Simulation summary

Formula; Space group; Method; r2SCAN-calculated ε_inf
Cs2TiTe3O12; #166; DFT (r2SCAN); 4.04